Simulation summary

InAsTe3 in Cmc21 by r²SCAN+rVV10 → net magnetic moment 0.00 μB/atom
Sc2HfN3 in P-3m1, (10-12)-oriented surface by the study of adsorption in HSE06 (starting from r²SCAN's structures) → adsorption energy of O by HSE06 -0.442 eV